Simulation summary

crystal & symmetry & system & theory & remark & result \\
\hline
reaction Ru(tmm)* → Ru(CH2C(CH)CH2)* + H* on Ru(0001) & - & tmm: trimethylenemethane & harmonic transition-state theory on RPBE//rev-vdW-DF2 & - & log10 of the forward rate constant in s⁻¹ (200 °C) 9.7; log10 of the forward rate constant in s⁻¹ (300 °C) 10.3; log10 of the forward rate constant in s⁻¹ (400 °C) 10.7; log10 of the backward rate constant in s⁻¹ (300 °C, per site at unit coverages) 6.7 \\
Cu2O & Pn-3m & Cl on O's site next to a vacancy of O, charge +1, atom: O with 4 Cu at 1.83 to 1.85 Å, 3.6 Å from the defect & r2SCAN ΔSCF & such values missed their lab check & core-level O 1s binding-energy shift (relative to the perfect crystal) 0.53 eV; initial-state part of the O 1s shift (relative to the perfect crystal) 0.52 eV; final-state (screening) part of the O 1s shift (relative to the perfect crystal) 0.01 eV \\
Al3 N4 Y1 & Cm & $\mathrm{Zn_{Y}}$, atomically ordered alloy & DFT (r2SCAN) & - & Bader charge of the Zn atom (defect charge +1) 0.98 e; Bader charge of the Zn atom (defect charge 0) 1.07 e; Bader charge of the Zn atom (defect charge -1) 1.06 e \\
a-InGaZnO (In:Ga:Zn = 2:1:1) & - & H atom (neighbours Zn at 1.72 Å (which has 4 O), Zn at 1.81 Å (5 O), In at 2.07 Å (5 O); nearest O at 2.43 and 2.49 Å) at interstitial H (charge -1; as H on metal; nearest metals Zn at 1.7 Å, Zn at 1.8 Å, In at 2.1 Å, In at 3.1 Å and In at 3.3 Å) & LAK on r2SCAN geometries & such values missed their lab check, which had only other elements; a learned potential made the glass; usually not the lowest form at this charge & quadrupole coupling C_Q of ²H -0.042 MHz; field-gradient asymmetry η 0.18 \\
amorphous InGaZnO4 (cooled at 3 K/ps) & - & Ga atom (with a share of the trapped electrons; neighbours O at 1.86, 1.89 and 1.92 Å; nearest metal Zn at 2.69 Å; 1.62 Å from the defect) at an O vacancy (charge 0; the missing O was bonded to 1 Ga and 3 Zn; nearest metals Ga at 1.6 Å, Zn at 1.8 Å, Zn at 1.8 Å, Zn at 3.1 Å and Ga at 3.4 Å) & DFT (r2SCAN) & a learned potential made the glass & gain of s electrons in the atom's sphere (relative to the same atom without the defect) 0.07 \\
Rh & Fm$\bar{3}$m & Os substituting for Rh at an intrinsic stacking fault (ISF) on (111) & RPBE on r2SCAN geometries & not checked against measurements & segregation energy (on the site nearest the fault plane, negative if bound) -0.054 eV \\
Si_In near the a-HfO$_{2}$/a-In$_{2}$O$_{3}$ interface & - & 3.1 Å from interface 1 on the amorphous In$_{2}$O$_{3}$ side & DFT (r2SCAN) & one site in one model; shallow levels aren't counted; includes a wider rearrangement of the stack & stable charge with the Fermi level at the VBM of amorphous In2O3 3 e; stable charge with the Fermi level at the CBM of amorphous In2O3 1 e \\
perovskite-type BiScO$_{3}$ & - & unstressed R3c cell, pseudocubic setting a ≤ b ≤ c, monodomain, constant strain, 0 K & r2SCAN+rVV10 with PBEsol's Born charges and ε∞ & not checked against measurements; the cell is polar, so this may be a frozen ferroelectric's response & lowest principal static permittivity 28.4; middle principal static permittivity 49.4; highest principal static permittivity 49.8 \\
clean (110) surface of tungsten & - & reaction HfCp(OMe)3 → Hf(C5H5)(OMe)2* + OMe* (HfCp(OMe)3 = (cyclopentadienyl)trimethoxohafnium) at a full inhibitor layer of butanethiol (bound by BuSH → C4H9* + S* + ½ H2; 2.7 per nm²), 1.48 nm² supercell, gas pressure 10 Pa & transition-state theory on rev-vdW-DF2//r2SCAN+rVV10 & not checked against measurements; no saddle was found; the inhibitors move aside, over an unknown barrier; the product can fall back, so it assumes a further step that takes 1 s; the products lie above the transition state; with estimated vibrations & log10 of the net rate per site in s⁻¹, ignoring competing reactions (150 °C) -25.9; log10 of the net rate per site in s⁻¹, ignoring competing reactions (250 °C) -24.6; log10 of the net rate per site in s⁻¹, ignoring competing reactions (350 °C) -23.7 \\
monoclinic HfO$_{2}$ & P2$_{1}$/c & $\mathrm{O_{i}}$, N↑ − N↓ equivalent to 0 μB at q = 0 and 1 μB at q = -1 & hybrid DFT (HSE06) & a lower electronic state was found; one charge is never the lowest (negative U); the carrier changes its orbital on the way; one vibration describes it poorly; from an extrapolated curve; such barriers missed their lab check, and real ones can be far lower & classical capture barrier from the configuration-coordinate curves (electron capture at charge 0) 0.11 eV; Marcus capture barrier (electron capture at charge 0) 0.03 eV \\
Si dangling bond back-bonded to three O atoms near the Si(001)/SiO$_{2}$ interface, model 3 & - & 3.6 Å into the amorphous SiO2 from interface 2, total charge 0, reaction: Si• + NH3 → Si-NH2 + H & LC-ωPBE & one path at one site in one model; the bonds that change differ from those named; the products have a lower arrangement; not checked against measurements & reverse barrier 0.58 eV \\
AlMe3 adsorbed on Si(111), with one CH3 on each top Si atom & - & intact molecule, surface coverage 0.87 nm^-2 & RPA@PBEsol//r2SCAN+rVV10 & not checked against measurements; counts from the monomer, though the vapour can be largely dimers & adsorption energy (negative if bound) -0.31 eV \\
adsorbate-free cubic-phase TaN(100) with structural distortion & - & surface N atom (bonded to 5 Ta, and to Hf of the adsorbate; 0.5 Å below the adsorbate-free surface's top heavy atom) beside intact adsorbed HfCl4, coverage 0.65 × 10¹⁴ cm⁻² & r2SCAN+rVV10 & the thin slab distorts; the surface is metastable, as it has a lower form & shortest bond length N-Ta 2.17 Å; longest bond length N-Ta 2.30 Å; bond length N-Hf (to the adsorbate) 2.07 Å \\
Bi-doped polar orthorhombic Hf$_{0.5}$Zr$_{0.5}$O$_{2}$ (Pca2₁) with Bi on 18.8% of cation sites and charge-compensating vacancies on 4.69% of O sites & - & fully relaxed, single Hf$_{13}$Zr$_{13}$Bi$_{6}$O$_{61}$ SQS & DFT (PBEsol) & not checked against measurements; the polar phase is strongly distorted & mean optical permittivity 5.64 \\
wz-AlN with a cation-site Sc concentration of 41.7% & - & (0001) film, ε$_{xx}$ = ε$_{yy}$ = -3%, single SQS cell (Al$_{28}$Sc$_{20}$N$_{48}$), single ferroelectric domain & DFT (r2SCAN) & not checked against measurements & elastic constant C11 319 GPa; elastic constant C12 162 GPa; elastic constant C13 139 GPa; elastic constant C33 265 GPa; elastic constant C44 75 GPa \\
Mn-doped polar orthorhombic ZrO$_{2}$ (Pca2₁) with Mn on 9.38% of cation sites and charge-compensating vacancies on 4.69% of O sites & - & zero stress, single Zr$_{29}$Mn$_{3}$O$_{61}$ SQS, single domain, axis 1 ∥ long axis, axis 3 ∥ P (fluorite reference) & DFT (PBEsol) & not checked against measurements; a more distorted form of the stress-free polar phase is lower & elastic constant C44 57 GPa; elastic constant C55 64 GPa; elastic constant C66 78 GPa \\
TiHF adsorbed on N/Ti-terminated TiN(100) & - & - & rev-vdW-DF2 & - & net Bader charge on the adsorbate -0.17 e; work function change on adsorption (one adsorbate per 1.07 nm²) 0.25 eV; highest harmonic wavenumber of the adsorbate 1308 cm-1 \\
Hf4CuP & P4/mcc & r2SCAN structure & r2SCAN + SOC & - & product ρλ of resistivity and mean free path (constant mean free path, along a) 21.0 ×10⁻¹⁶ Ω m²; product ρλ of resistivity and mean free path (constant mean free path, along c) 14.2 ×10⁻¹⁶ Ω m²; product ρλ of resistivity and mean free path (constant mean free path, from the conductivity's mean over directions) 18.1 ×10⁻¹⁶ Ω m² \\
hydrogenated amorphous silicon carbide (SiC:H) with 42% H (modelled as Si40C44H60) & - & reaction Si-CH3 + HF → Si-F + CH4 of one molecule with one Si-CH3 bond, at the bond with the lowest transition state found & PBE0-D3(BJ) on r2SCAN+rVV10 geometries & barely checked against measurements; the glass is a bond-switching model; probably about 0.2 eV too low, to judge by coupled cluster on molecules & activation barrier (from the molecule's lowest state beside the bond) 1.64 eV \\
aqueous equilibrium [Fe(H2O)6]³⁺ + P2O7⁴⁻ ⇌ [Fe(HP2O7)(OH)(H2O)3]⁻ + 2 H2O & - & ligand, in any protonation state: pyrophosphate & r2SCAN-D4/SMD//B3LYP-D4 with no outer waters & the same calculation in ωB97M-V/SMD missed its lab check; the method's mean absolute error on like measurements is 8.8 log units & log10 of the binding constant at 25 °C 53.5 \\
a Si dangling bond (backed by two O and one Si) near the interface of SiO2 on Si0.75Ge0.25(110) strained to Si & - & 1.4 Å into the amorphous SiO2 from interface 1, total charge 0, reaction: Si• + H2O → Si-OH + H & RPBE & one path at one site in one model; the released atom ends up bonded, not free; an end point may not be fully relaxed; the path dips below its start; not checked against measurements & energy of the initial state relative to the neutral dangling bond alone and H2O in the gas 0.35 eV \\
clean (111) surface of copper & - & tricarbonyl(2,3-dimethylbutadiene)ruthenium adsorbed on a full inhibitor layer of aniline (bound by aniline → C6H6N* + ½ H2; 5.4 per nm²), less one molecule per cell,, lateral cell area: 1.48 nm² & optB88-vdW//r2SCAN+rVV10 & not checked against measurements & molecular adsorption energy (negative if bound) -0.67 eV \\
densified amorphous SiO2 & - & one CO2 molecule, at one cell's bottleneck, in a ring of 9 Si and 9 O atoms, centred 1.95 Å from the nearest atom of the undisturbed glass, closest contact C to O 2.35 Å, at the transition state & r2SCAN+rVV10 & the glass is a bond-switching model & Bader charge of the molecule -0.05 e; longest bond length in the molecule 1.169 Å; largest displacement of an atom of the glass 0.61 Å; strain energy of the glass 0.69 eV \\
180° DW parallel to (11$\bar{2}$0) in R3c LiNbO$_{3}$ & - & Y-type domain wall, biaxial strain of +1% (⊥ c) & r2SCAN+rVV10 & not checked against measurements & theoretical band gap (of a single domain, on the supercell's k-mesh) 4.01 eV; theoretical band gap (with the walls, on the supercell's k-mesh) 3.53 eV; valence band edge relative to a single domain's 0.07 eV; conduction band edge relative to a single domain's -0.41 eV \\
the gas-phase dissociative ionization e⁻ + Rh(CO)(PMe3) → Rh(CO) + PMe3⁺ + 2 e⁻ & - & - & PBE0-D3(BJ)//ωB97X-D3(BJ) & not checked against measurements & thermochemical threshold energy at 0 K 9.44 eV \\
polar o-HfO$_{2}$ co-doped with cation-site Gd (6.25%) and anion-site F (3.12%) & - & zero stress, single Hf$_{30}$Gd$_{2}$O$_{62}$F$_{2}$ SQS, single domain, axis 1 ∥ long axis, axis 3 ∥ P (fluorite reference) & DFT (r2SCAN) & not checked against measurements & piezoelectric constant d33 -1.6 pm/V; piezoelectric constant d31 -3.9 pm/V; piezoelectric constant d32 -1.5 pm/V; piezoelectric constant d15 -3.4 pm/V; piezoelectric constant d24 7.1 pm/V; piezoelectric constant d33,f of a clamped film (along c) -3.19 pm/V \\
amorphous In-Ga-Zn oxide (In:Ga:Zn = 2:1:2) & - & Zn atom (bonded to 4 O; 3.50 Å from the defect) at an O vacancy holding one H (charge +1; as H on metal; the missing O was bonded to 2 In and 2 Zn; nearest metals Zn at 1.8 Å, Zn at 1.9 Å, In at 2.2 Å, In at 2.6 Å and Ga at 3.4 Å) & HSE06 on r2SCAN geometries & such values missed their lab check; a learned potential made the glass & quadrupole coupling C_Q of ⁶⁷Zn 17.4 MHz \\
N-doped amorphous In-Ga-O (one N_O, In:Ga = 1:5) & - & at an O site with original bond lengths of 1.85 and 1.86 Å (Ga–O) and 2.18 Å (In–O) & HSE06 (relaxed in HSE06) & a learned potential made the glass; not checked against measurements, and a related check on crystals missed; the RPA puts such levels lower in energy; one site in one model & transition level below conduction band (+1/-1) 0.65 eV \\
the reaction SiClN(CH3)2* → N(CH3)2* + SiCl* on Si-terminated ZrSi2(021) (axes c < a < b) & - & - & harmonic transition-state theory on r2SCAN+rVV10//rev-vdW-DF2 & the same calculation in rev-vdW-DF2 missed its lab check on barriers & log10 of the forward rate constant in s⁻¹ (200 °C) 8.6; log10 of the forward rate constant in s⁻¹ (300 °C) 9.4; log10 of the forward rate constant in s⁻¹ (400 °C) 10.0; log10 of the backward rate constant in s⁻¹ (300 °C, per site at unit coverages) 1.9 \\
elementary step CHNH$_{2}$* + * → CHNH* + H* on Al$_{3}$Ta(110) with Al termination & - & - & harmonic transition-state theory on optB88-vdW//rev-vdW-DF2 & the same calculation in rev-vdW-DF2 missed its lab check on barriers & log10 of the forward rate constant in s⁻¹ (200 °C) 0.5; log10 of the forward rate constant in s⁻¹ (300 °C) 2.7; log10 of the forward rate constant in s⁻¹ (400 °C) 4.3; log10 of the backward rate constant in s⁻¹ (300 °C, per site at unit coverages) 1.8 \\
SiH(NMe2)3 adsorbed on a free monolayer of h-BN & - & intact molecule, surface coverage 0.74 nm^-2 & r2SCAN+rVV10 & - & shortest nonbonded distance from adsorbate H to surface B 2.71 Å \\
HBr adsorption complex on OH-covered amorphous Al$_{2}$O$_{3}$, with 7.2 OH groups/nm² & - & intact molecule, surface coverage 0.90 nm^-2 & r2SCAN+rVV10 & one small patch, and a learned potential made the glass; the surface is metastable, as it has a lower form; at best metastable, as a reacted form is lower in r2SCAN+rVV10 & shortest hydrogen bond (Br-H···O, from the adsorbate's H to the acceptor) 1.70 Å; largest change in Br-H bond length on adsorption 0.056 Å \\